At the PBEsol level, Cl at the Σ5 (310)[001] symmetric tilt grain boundary in fcc Ir (one solute atom per 0.94 nm²) (remark: the same calculation in r2SCAN missed its lab check) shows an impurity segregation energy from substitutional solution in bulk iridium, energetically most favourable site (negative if bound) of -2.13 eV.
At the PBEsol level, interfacial O at coincident Ir(111)/TiN(001) (one solute atom per 1.02 nm², matched at 16:11 surface cells, rotated by 4.3°, TiN strained by 3.6% and 0.3%) (remark: not checked against measurements; an idealized interface, with no sites tried inside the TiN) shows an impurity segregation energy from substitutional solution in bulk iridium, energetically most favourable site (negative if bound) of -2.68 eV.
According to r2SCAN, silicon at the coincidence-lattice interface of iridium (111) with the oxygen-terminated (0001) face of α-quartz SiO$_{2}$ (substituting for Ir 0.2 Å from the interface plane, towards the SiO2, one solute atom per 0.83 nm², matched at 13:4 surface cells, rotated by 13.9°, SiO2 strained by -0.4% and -0.4%) (remark: not checked against measurements; an idealized interface, with no sites tried inside the SiO2; the partner has distorted; a lower, rearranged form isn't counted) has an energy change on moving the solute from a substitutional site in bulk Ir to the segregation site of -2.17 eV.